Calculated properties

lone Pt adatom at a step of Ta(110) whose edge runs along a close-packed row by transition-state theory on PBEsol (remark: the same calculation in r2SCAN+rVV10 missed its lab check on barriers) => per-path rate constant for interlayer hopping down the step at 25 °C 2e-08 s⁻¹, per-path rate constant for interlayer hopping down the step at 100 °C 0.00019 s⁻¹, per-path rate constant for interlayer hopping down the step at 250 °C 6.4 s⁻¹, per-path rate constant for interlayer hopping down the step at 400 °C 2100 s⁻¹
γ-InSe (R3m) with Cd on 2% of the In sites (3.4×10²⁰ cm⁻³), bulk layered crystal, periodic array of neutral dopants, site beside 3 Se and 1 In (in its layer's upper half, along z), at the undoped r2SCAN+rVV10 lattice, site symmetry 3m, no spin-orbit coupling by TASK on r2SCAN+rVV10 geometries (remark: not checked against measurements; another form is close in energy, and other methods may prefer it) => hole–dopant coupling strength (RMS matrix element × cell volume, Δk = 0.62 Å⁻¹, 0.27 eV from the VBM) 120 eV Å³
hexagonal titanium diboride (space group P6/mmm, No. 191), La impurity, rich limits set by the pure elements or spontaneous vacancies, ignoring other compounds by optB86b-vdW on r2SCAN geometries (remark: the same calculation in r2SCAN missed its lab check; may not be converged with the cell's size; this route is in doubt) => equilibrium Ea for Ti-vacancy-assisted diffusion from the ground-state site, Ti-rich 10.65 eV, activation energy for Ti-vacancy-mediated diffusion at equilibrium under B-rich conditions, referenced to the most stable site 7.36 eV
gaseous W(CO)5(py)⁻, doublet, anion of: pentacarbonyl(pyridine)tungsten by ωB97X-D3(BJ) => net atomic charge of tungsten in the Hirshfeld scheme 0.06 e, algebraically smallest Hirshfeld charge of an individual carbon monoxide ligand -0.23 e, maximum Hirshfeld ligand charge q_max(CO) -0.07 e, Hirshfeld fragment charge, pyridine -0.54 e, Hirshfeld Nα − Nβ for the W atom 0.00, lowest Hirshfeld spin population among the carbonyl ligands 0.01